Computed values

We ran Boltzmann equation in PET-MAD, on a structure that the potential relaxed and DFT didn't on Mg3Co4Pt3Au13Rh3O26 (space group No. 146) (temperature: 300, grain: 50) and found that its Tr(κL)/3 at 300 K (BTE, ML interatomic potential) is 14.36 W/(m K), its lattice thermal conductivity along the most conductive direction at 300 K from the Boltzmann transport equation with a machine-learned potential is 19.39 W/(m K), its phonon thermal conductivity κph in the direction where it is lowest, from the Boltzmann equation with an ML potential at 300 K is 11.85 W/(m K), its anisotropy factor κ_lat(max)/κ_lat(min) at T = 300 K from the BTE with MLIP force constants is 1.64, its directionally averaged lattice thermal conductivity κL of the isotopically pure crystal at 300 K from the phonon BTE with an ML potential is 14.41 W/(m K) and its mean relative phonon linewidth at 300 K (BTE, machine-learning potential) is 0.59 %. When Zn3SnSiAs4Se (space group No. 44) (temperature: 300) is calculated with Boltzmann equation in PET-MAD, on a structure that the potential relaxed and DFT didn't, the Tr(κL)/3 at 300 K (BTE, ML interatomic potential) is 14.25 W/(m K), the lattice thermal conductivity along the most conductive direction at 300 K from the Boltzmann transport equation with a machine-learned potential is 17.05 W/(m K), the phonon thermal conductivity κph in the direction where it is lowest, from the Boltzmann equation with an ML potential at 300 K is 9.16 W/(m K), the anisotropy factor κ_lat(max)/κ_lat(min) at T = 300 K from the BTE with MLIP force constants is 1.86, the directionally averaged lattice thermal conductivity κL of the isotopically pure crystal at 300 K from the phonon BTE with an ML potential is 14.90 W/(m K) and the mean relative phonon linewidth at 300 K (BTE, machine-learning potential) is 0.79 %. We ran Boltzmann equation in PET-MAD, on a structure that the potential relaxed and DFT didn't on nickel(IV) oxide (NiO2) (space group No. 227) (temperature: 300, grain: 50) and found that its Tr(κL)/3 at 300 K (BTE, ML interatomic potential) is 97.73 W/(m K), its lattice thermal conductivity along the most conductive direction at 300 K from the Boltzmann transport equation with a machine-learned potential is 97.73 W/(m K), its phonon thermal conductivity κph in the direction where it is lowest, from the Boltzmann equation with an ML potential at 300 K is 97.73 W/(m K), its anisotropy factor κ_lat(max)/κ_lat(min) at T = 300 K from the BTE with MLIP force constants is 1.00, its directionally averaged lattice thermal conductivity κL of the isotopically pure crystal at 300 K from the phonon BTE with an ML potential is 108.52 W/(m K) and its mean relative phonon linewidth at 300 K (BTE, machine-learning potential) is 0.20 %. We ran Boltzmann equation in PET-OMat, on a structure that the potential relaxed and DFT didn't on samarium(III) oxide (Sm2O3) (space group No. 206) (temperature: 300) and found that its Tr(κL)/3 at 300 K (BTE, ML interatomic potential) is 8.95 W/(m K), its lattice thermal conductivity along the most conductive direction at 300 K from the Boltzmann transport equation with a machine-learned potential is 8.95 W/(m K), its phonon thermal conductivity κph in the direction where it is lowest, from the Boltzmann equation with an ML potential at 300 K is 8.95 W/(m K), its anisotropy factor κ_lat(max)/κ_lat(min) at T = 300 K from the BTE with MLIP force constants is 1.00, its directionally averaged lattice thermal conductivity κL of the isotopically pure crystal at 300 K from the phonon BTE with an ML potential is 9.09 W/(m K) and its mean relative phonon linewidth at 300 K (BTE, machine-learning potential) is 1.87 %. In experiments on it, the thermal conductivity is 2.07 W/(m K) (cubic, Mn2O3 type). We ran Boltzmann equation in PET-MAD, on a structure that the potential relaxed and DFT didn't on Be3TeSe2 (space group Imm2) (temperature: 300, grain: 20) and found that its Tr(κL)/3 at 300 K (BTE, ML interatomic potential) is 44.52 W/(m K), its lattice thermal conductivity along the most conductive direction at 300 K from the Boltzmann transport equation with a machine-learned potential is 54.46 W/(m K), its phonon thermal conductivity κph in the direction where it is lowest, from the Boltzmann equation with an ML potential at 300 K is 37.46 W/(m K), its anisotropy factor κ_lat(max)/κ_lat(min) at T = 300 K from the BTE with MLIP force constants is 1.45, its directionally averaged lattice thermal conductivity κL of the isotopically pure crystal at 300 K from the phonon BTE with an ML potential is 70.00 W/(m K) and its mean relative phonon linewidth at 300 K (BTE, machine-learning potential) is 0.30 %. We ran Boltzmann equation in PET-MAD, on a structure that the potential relaxed and DFT didn't on Cs2ZnSiTe4 (space group No. 15) (temperature: 300) and found that its Tr(κL)/3 at 300 K (BTE, ML interatomic potential) is 0.36 W/(m K), its lattice thermal conductivity along the most conductive direction at 300 K from the Boltzmann transport equation with a machine-learned potential is 0.42 W/(m K), its phonon thermal conductivity κph in the direction where it is lowest, from the Boltzmann equation with an ML potential at 300 K is 0.25 W/(m K), its anisotropy factor κ_lat(max)/κ_lat(min) at T = 300 K from the BTE with MLIP force constants is 1.63, its directionally averaged lattice thermal conductivity κL of the isotopically pure crystal at 300 K from the phonon BTE with an ML potential is 0.36 W/(m K) and its mean relative phonon linewidth at 300 K (BTE, machine-learning potential) is 3.52 %. We ran Boltzmann equation in PET-MAD, on a structure that the potential relaxed and DFT didn't on Rb2Pd3Te4 (space group No. 69) (temperature: 300) and found that its Tr(κL)/3 at 300 K (BTE, ML interatomic potential) is 0.42 W/(m K), its lattice thermal conductivity along the most conductive direction at 300 K from the Boltzmann transport equation with a machine-learned potential is 0.54 W/(m K), its phonon thermal conductivity κph in the direction where it is lowest, from the Boltzmann equation with an ML potential at 300 K is 0.20 W/(m K), its anisotropy factor κ_lat(max)/κ_lat(min) at T = 300 K from the BTE with MLIP force constants is 2.68, its directionally averaged lattice thermal conductivity κL of the isotopically pure crystal at 300 K from the phonon BTE with an ML potential is 0.42 W/(m K) and its mean relative phonon linewidth at 300 K (BTE, machine-learning potential) is 4.80 %. We ran Boltzmann equation in PET-MAD, on a structure that the potential relaxed and DFT didn't on TlCuCd2As2Se6 (space group No. 121) (temperature: 300) and found that its Tr(κL)/3 at 300 K (BTE, ML interatomic potential) is 0.32 W/(m K), its lattice thermal conductivity along the most conductive direction at 300 K from the Boltzmann transport equation with a machine-learned potential is 0.32 W/(m K), its phonon thermal conductivity κph in the direction where it is lowest, from the Boltzmann equation with an ML potential at 300 K is 0.32 W/(m K), its anisotropy factor κ_lat(max)/κ_lat(min) at T = 300 K from the BTE with MLIP force constants is 1.02, its directionally averaged lattice thermal conductivity κL of the isotopically pure crystal at 300 K from the phonon BTE with an ML potential is 0.32 W/(m K) and its mean relative phonon linewidth at 300 K (BTE, machine-learning potential) is 4.69 %. When TlMg4V3O12 (space group No. 122) (temperature: 300) is calculated with Boltzmann equation in PET-MAD, on a structure that the potential relaxed and DFT didn't, the Tr(κL)/3 at 300 K (BTE, ML interatomic potential) is 1.93 W/(m K), the lattice thermal conductivity along the most conductive direction at 300 K from the Boltzmann transport equation with a machine-learned potential is 2.11 W/(m K), the phonon thermal conductivity κph in the direction where it is lowest, from the Boltzmann equation with an ML potential at 300 K is 1.57 W/(m K), the anisotropy factor κ_lat(max)/κ_lat(min) at T = 300 K from the BTE with MLIP force constants is 1.34, the directionally averaged lattice thermal conductivity κL of the isotopically pure crystal at 300 K from the phonon BTE with an ML potential is 1.93 W/(m K) and the mean relative phonon linewidth at 300 K (BTE, machine-learning potential) is 3.74 %. When KCuMo2O4 (space group No. 164) (temperature: 300) is calculated with Boltzmann equation in PET-OMat, on a structure that the potential relaxed and DFT didn't, the Tr(κL)/3 at 300 K (BTE, ML interatomic potential) is 16.28 W/(m K), the lattice thermal conductivity along the most conductive direction at 300 K from the Boltzmann transport equation with a machine-learned potential is 20.78 W/(m K), the phonon thermal conductivity κph in the direction where it is lowest, from the Boltzmann equation with an ML potential at 300 K is 7.26 W/(m K), the anisotropy factor κ_lat(max)/κ_lat(min) at T = 300 K from the BTE with MLIP force constants is 2.86, the directionally averaged lattice thermal conductivity κL of the isotopically pure crystal at 300 K from the phonon BTE with an ML potential is 17.26 W/(m K) and the mean relative phonon linewidth at 300 K (BTE, machine-learning potential) is 0.85 %. We ran Boltzmann equation in PET-MAD, on a structure that the potential relaxed and DFT didn't on Ga4SnTe9 (space group P4) (temperature: 300) and found that its Tr(κL)/3 at 300 K (BTE, ML interatomic potential) is 1.62 W/(m K), its lattice thermal conductivity along the most conductive direction at 300 K from the Boltzmann transport equation with a machine-learned potential is 2.21 W/(m K), its phonon thermal conductivity κph in the direction where it is lowest, from the Boltzmann equation with an ML potential at 300 K is 1.32 W/(m K), its anisotropy factor κ_lat(max)/κ_lat(min) at T = 300 K from the BTE with MLIP force constants is 1.67, its directionally averaged lattice thermal conductivity κL of the isotopically pure crystal at 300 K from the phonon BTE with an ML potential is 1.64 W/(m K) and its mean relative phonon linewidth at 300 K (BTE, machine-learning potential) is 1.61 %. We ran Boltzmann equation in PET-MAD, on a structure that the potential relaxed and DFT didn't on NaMgAlAs2 (space group No. 156) (temperature: 300) and found that its Tr(κL)/3 at 300 K (BTE, ML interatomic potential) is 3.76 W/(m K), its lattice thermal conductivity along the most conductive direction at 300 K from the Boltzmann transport equation with a machine-learned potential is 5.09 W/(m K), its phonon thermal conductivity κph in the direction where it is lowest, from the Boltzmann equation with an ML potential at 300 K is 1.09 W/(m K), its anisotropy factor κ_lat(max)/κ_lat(min) at T = 300 K from the BTE with MLIP force constants is 4.68, its directionally averaged lattice thermal conductivity κL of the isotopically pure crystal at 300 K from the phonon BTE with an ML potential is 3.77 W/(m K) and its mean relative phonon linewidth at 300 K (BTE, machine-learning potential) is 1.97 %. When CaNiCo2O6 (space group No. 8) (temperature: 300) is calculated with Boltzmann equation in PET-MAD, on a structure that the potential relaxed and DFT didn't, the Tr(κL)/3 at 300 K (BTE, ML interatomic potential) is 30.83 W/(m K), the lattice thermal conductivity along the most conductive direction at 300 K from the Boltzmann transport equation with a machine-learned potential is 42.36 W/(m K), the phonon thermal conductivity κph in the direction where it is lowest, from the Boltzmann equation with an ML potential at 300 K is 9.80 W/(m K), the anisotropy factor κ_lat(max)/κ_lat(min) at T = 300 K from the BTE with MLIP force constants is 4.32, the directionally averaged lattice thermal conductivity κL of the isotopically pure crystal at 300 K from the phonon BTE with an ML potential is 31.70 W/(m K) and the mean relative phonon linewidth at 300 K (BTE, machine-learning potential) is 0.50 %. When PtSiS (space group No. 160) (temperature: 300) is calculated with Boltzmann equation in PET-MAD, on a structure that the potential relaxed and DFT didn't, the Tr(κL)/3 at 300 K (BTE, ML interatomic potential) is 37.23 W/(m K), the lattice thermal conductivity along the most conductive direction at 300 K from the Boltzmann transport equation with a machine-learned potential is 46.04 W/(m K), the phonon thermal conductivity κph in the direction where it is lowest, from the Boltzmann equation with an ML potential at 300 K is 19.61 W/(m K), the anisotropy factor κ_lat(max)/κ_lat(min) at T = 300 K from the BTE with MLIP force constants is 2.35, the directionally averaged lattice thermal conductivity κL of the isotopically pure crystal at 300 K from the phonon BTE with an ML potential is 37.96 W/(m K) and the mean relative phonon linewidth at 300 K (BTE, machine-learning potential) is 0.50 %. When LaIrO3 (space group Cmcm) (temperature: 300) is calculated with Boltzmann equation in PET-MAD, on a structure that the potential relaxed and DFT didn't, the Tr(κL)/3 at 300 K (BTE, ML interatomic potential) is 16.63 W/(m K), the lattice thermal conductivity along the most conductive direction at 300 K from the Boltzmann transport equation with a machine-learned potential is 23.09 W/(m K), the phonon thermal conductivity κph in the direction where it is lowest, from the Boltzmann equation with an ML potential at 300 K is 11.34 W/(m K), the anisotropy factor κ_lat(max)/κ_lat(min) at T = 300 K from the BTE with MLIP force constants is 2.04, the directionally averaged lattice thermal conductivity κL of the isotopically pure crystal at 300 K from the phonon BTE with an ML potential is 16.68 W/(m K) and the mean relative phonon linewidth at 300 K (BTE, machine-learning potential) is 1.18 %. We ran Boltzmann equation in PET-MAD, on a structure that the potential relaxed and DFT didn't on carborundum (SiC) (space group No. 216) (temperature: 300, grain: 20) and found that its Tr(κL)/3 at 300 K (BTE, ML interatomic potential) is 485.16 W/(m K), its lattice thermal conductivity along the most conductive direction at 300 K from the Boltzmann transport equation with a machine-learned potential is 485.16 W/(m K), its phonon thermal conductivity κph in the direction where it is lowest, from the Boltzmann equation with an ML potential at 300 K is 485.16 W/(m K), its anisotropy factor κ_lat(max)/κ_lat(min) at T = 300 K from the BTE with MLIP force constants is 1.00, its directionally averaged lattice thermal conductivity κL of the isotopically pure crystal at 300 K from the phonon BTE with an ML potential is 549.89 W/(m K) and its mean relative phonon linewidth at 300 K (BTE, machine-learning potential) is 0.20 %. Measurements on SiC (F-43m) find a thermal conductivity of 490 W/(m K) (β (3C), single crystal, 300 K). When Y2Pt2O7 (space group No. 227) (temperature: 300) is calculated with Boltzmann equation in PET-MAD, on a structure that the potential relaxed and DFT didn't, the Tr(κL)/3 at 300 K (BTE, ML interatomic potential) is 21.22 W/(m K), the lattice thermal conductivity along the most conductive direction at 300 K from the Boltzmann transport equation with a machine-learned potential is 21.22 W/(m K), the phonon thermal conductivity κph in the direction where it is lowest, from the Boltzmann equation with an ML potential at 300 K is 21.22 W/(m K), the anisotropy factor κ_lat(max)/κ_lat(min) at T = 300 K from the BTE with MLIP force constants is 1.00, the directionally averaged lattice thermal conductivity κL of the isotopically pure crystal at 300 K from the phonon BTE with an ML potential is 21.26 W/(m K) and the mean relative phonon linewidth at 300 K (BTE, machine-learning potential) is 1.14 %. When AgHgAsS4 (space group Pna21) (temperature: 300) is calculated with Boltzmann equation in PET-MAD, on a structure that the potential relaxed and DFT didn't, the Tr(κL)/3 at 300 K (BTE, ML interatomic potential) is 0.70 W/(m K), the directionally averaged lattice thermal conductivity κL of the isotopically pure crystal at 300 K from the phonon BTE with an ML potential is 0.70 W/(m K), the mean relative phonon linewidth at 300 K (BTE, machine-learning potential) is 6.07 %, the coherence (tunnelling) conductivity normalised to total κL at 300 K (BTE, MLIP force constants) is 17.46 %, the 4ph share of the total scattering rate of heat-carrying phonons at 300 K (phonon BTE with an ML potential) is 16.7 % and the phonon MFP at 50% of cumulative κL at 300 K from the Boltzmann transport equation with an MLIP is 29.5 nm. When nickel(II) tellurite (NiTeO3) (space group No. 62) (temperature: 300) is calculated with Boltzmann equation in PET-OMat, on a structure that the potential relaxed and DFT didn't, the Tr(κL)/3 at 300 K (BTE, ML interatomic potential) is 3.63 W/(m K), the lattice thermal conductivity along the most conductive direction at 300 K from the Boltzmann transport equation with a machine-learned potential is 3.85 W/(m K), the phonon thermal conductivity κph in the direction where it is lowest, from the Boltzmann equation with an ML potential at 300 K is 3.39 W/(m K), the anisotropy factor κ_lat(max)/κ_lat(min) at T = 300 K from the BTE with MLIP force constants is 1.14, the directionally averaged lattice thermal conductivity κL of the isotopically pure crystal at 300 K from the phonon BTE with an ML potential is 3.66 W/(m K) and the mean relative phonon linewidth at 300 K (BTE, machine-learning potential) is 2.78 %. When CaLa2C6 (space group No. 14) (temperature: 300) is calculated with Boltzmann equation in PET-MAD, on a structure that the potential relaxed and DFT didn't, the Tr(κL)/3 at 300 K (BTE, ML interatomic potential) is 2.57 W/(m K), the lattice thermal conductivity along the most conductive direction at 300 K from the Boltzmann transport equation with a machine-learned potential is 2.93 W/(m K), the phonon thermal conductivity κph in the direction where it is lowest, from the Boltzmann equation with an ML potential at 300 K is 2.11 W/(m K), the anisotropy factor κ_lat(max)/κ_lat(min) at T = 300 K from the BTE with MLIP force constants is 1.39, the directionally averaged lattice thermal conductivity κL of the isotopically pure crystal at 300 K from the phonon BTE with an ML potential is 2.57 W/(m K) and the mean relative phonon linewidth at 300 K (BTE, machine-learning potential) is 3.38 %. We ran Boltzmann equation in PET-MAD, on a structure that the potential relaxed and DFT didn't on AgLa2AuO6 (space group No. 28) (temperature: 300) and found that its Tr(κL)/3 at 300 K (BTE, ML interatomic potential) is 7.47 W/(m K), its lattice thermal conductivity along the most conductive direction at 300 K from the Boltzmann transport equation with a machine-learned potential is 9.81 W/(m K), its phonon thermal conductivity κph in the direction where it is lowest, from the Boltzmann equation with an ML potential at 300 K is 6.29 W/(m K), its anisotropy factor κ_lat(max)/κ_lat(min) at T = 300 K from the BTE with MLIP force constants is 1.56, its directionally averaged lattice thermal conductivity κL of the isotopically pure crystal at 300 K from the phonon BTE with an ML potential is 7.48 W/(m K) and its mean relative phonon linewidth at 300 K (BTE, machine-learning potential) is 1.69 %. When NaNi3O6 (space group No. 12) (temperature: 300) is calculated with Boltzmann equation in PET-OMat, on a structure that the potential relaxed and DFT didn't (remark: without scattering by spins), the Tr(κL)/3 at 300 K (BTE, ML interatomic potential) is 9.89 W/(m K), the lattice thermal conductivity along the most conductive direction at 300 K from the Boltzmann transport equation with a machine-learned potential is 15.08 W/(m K), the phonon thermal conductivity κph in the direction where it is lowest, from the Boltzmann equation with an ML potential at 300 K is 1.32 W/(m K), the anisotropy factor κ_lat(max)/κ_lat(min) at T = 300 K from the BTE with MLIP force constants is 11.39, the directionally averaged lattice thermal conductivity κL of the isotopically pure crystal at 300 K from the phonon BTE with an ML potential is 10.13 W/(m K) and the lattice thermal conductivity along the a axis at 300 K from the Boltzmann transport equation with a machine learning interatomic potential is 13.27 W/(m K). We ran Boltzmann equation in PET-MAD, on a structure that the potential relaxed and DFT didn't on magnesium aluminium oxide (MgAl2O4) (space group No. 227) (temperature: 300) and found that its Tr(κL)/3 at 300 K (BTE, ML interatomic potential) is 33.24 W/(m K), its lattice thermal conductivity along the most conductive direction at 300 K from the Boltzmann transport equation with a machine-learned potential is 33.24 W/(m K), its phonon thermal conductivity κph in the direction where it is lowest, from the Boltzmann equation with an ML potential at 300 K is 33.24 W/(m K), its anisotropy factor κ_lat(max)/κ_lat(min) at T = 300 K from the BTE with MLIP force constants is 1.00, its directionally averaged lattice thermal conductivity κL of the isotopically pure crystal at 300 K from the phonon BTE with an ML potential is 34.10 W/(m K) and its mean relative phonon linewidth at 300 K (BTE, machine-learning potential) is 0.79 %. Experimentally, it has a thermal conductivity of 15.1 W/(m K) (spinel, ceramic). We ran Boltzmann equation in PET-MAD, on a structure that the potential relaxed and DFT didn't on Ru2NbIn (space group No. 225) (temperature: 300) and found that its Tr(κL)/3 at 300 K (BTE, ML interatomic potential) is 18.75 W/(m K), its lattice thermal conductivity along the most conductive direction at 300 K from the Boltzmann transport equation with a machine-learned potential is 18.75 W/(m K), its phonon thermal conductivity κph in the direction where it is lowest, from the Boltzmann equation with an ML potential at 300 K is 18.75 W/(m K), its anisotropy factor κ_lat(max)/κ_lat(min) at T = 300 K from the BTE with MLIP force constants is 1.00, its directionally averaged lattice thermal conductivity κL of the isotopically pure crystal at 300 K from the phonon BTE with an ML potential is 21.09 W/(m K) and its mean relative phonon linewidth at 300 K (BTE, machine-learning potential) is 0.37 %.